{"formula": "AlY4N5", "sg": "C2/m", "xc": "DFT-PBE", "density [g/cm³]": 5.512, "mean distance to the nearest neighbour [Å]": 2.333, "lattice constant a [Å]": 11.17, "lattice constant b [Å]": 3.372, "lattice constant c [Å]": 8.266, "β of the conventional cell [°]": 118.9}
{"formula": "RuTi2SeS2", "sg": "C2", "xc": "DFT-PBEsol", "density [g/cm³]": 6.282, "mean distance to the nearest neighbour [Å]": 2.411, "lattice constant a [Å]": 7.249, "lattice constant b [Å]": 5.678, "lattice constant c [Å]": 4.557, "β of the conventional cell [°]": 106.7}
{"formula": "LaMg2PO2", "sg": "I4/mmm", "xc": "DFT-PBEsol", "density [g/cm³]": 4.256, "mean distance to the nearest neighbour [Å]": 2.280, "lattice constant a [Å]": 4.044, "lattice constant c [Å]": 11.95, "mean distance from the La site to its 2 nearest neighbours [Å]": 2.486}
{"formula": "In3AuAs2Se2", "sg": "P-4m2", "xc": "DFT-PBEsol", "density [g/cm³]": 6.361, "mean distance to the nearest neighbour [Å]": 2.608, "lattice constant a [Å]": 4.292, "lattice constant c [Å]": 12.03, "mean distance from the Au site to its 4 nearest neighbours [Å]": 2.575}
{"formula": "Fe (iron)", "sg": "P4132", "measured": "Fe (α, Im-3m): density = 7.87 g/cm³", "xc": "DFT-PBEsol", "density [g/cm³]": 8.606, "mean distance to the nearest neighbour [Å]": 2.358, "lattice constant a [Å]": 5.995, "mean distance from the Fe site to its 12 nearest neighbours [Å]": 2.479}
{"formula": "ZrMoO5", "sg": "I4mm", "xc": "DFT-r2SCAN", "density [g/cm³]": 3.264, "mean distance to the nearest neighbour [Å]": 1.862, "lattice constant a [Å]": 5.295, "lattice constant c [Å]": 9.696, "mean distance from the Zr site to its 5 nearest neighbours [Å]": 2.028}
{"formula": "CSi2", "sg": "C2/m", "xc": "DFT-r2SCAN", "density [g/cm³]": 3.229, "mean distance to the nearest neighbour [Å]": 1.914, "lattice constant a [Å]": 14.95, "lattice constant b [Å]": 2.573, "lattice constant c [Å]": 7.315, "β of the conventional cell [°]": 94.22}
{"formula": "Ni2In2SnSb", "sg": "P-4m2", "xc": "DFT-PBEsol", "density [g/cm³]": 8.279, "mean distance to the nearest neighbour [Å]": 2.662, "lattice constant a [Å]": 4.373, "lattice constant c [Å]": 6.161, "mean distance from the Ni site to its 8 nearest neighbours [Å]": 2.675}
{"formula": "CuLiF2", "sg": "P4/mmm", "xc": "DFT-PBE", "density [g/cm³]": 4.066, "mean distance to the nearest neighbour [Å]": 2.060, "lattice constant a [Å]": 3.279, "lattice constant c [Å]": 4.120, "mean distance from the Cu site to its 6 nearest neighbours [Å]": 2.233}
{"formula": "zinc-blende gallium phosphide", "measured": "density = 4.1297 g/cm³ (single crystal, 300 K), a = 5.45 Å (300 K)", "xc": "DFT-PBE", "density [g/cm³]": 4.012, "mean distance to the nearest neighbour [Å]": 2.383, "lattice constant a [Å]": 5.504, "mean distance from the P site to its 4 nearest neighbours [Å]": 2.383}
{"formula": "Ge3Sn3N8", "sg": "R3", "xc": "DFT-PBEsol", "density [g/cm³]": 6.246, "mean distance to the nearest neighbour [Å]": 1.902, "lattice constant a [Å]": 10.06, "lattice constant c [Å]": 6.244, "mean distance from the Sn site to its 4 nearest neighbours [Å]": 2.019}
{"formula": "Ta3W2N5", "sg": "Amm2", "xc": "DFT-r2SCAN", "density [g/cm³]": 15.48, "mean distance to the nearest neighbour [Å]": 2.207, "lattice constant a [Å]": 2.877, "lattice constant b [Å]": 2.907, "lattice constant c [Å]": 25.16, "mean distance from the W site to its 6 nearest neighbours [Å]": 2.203}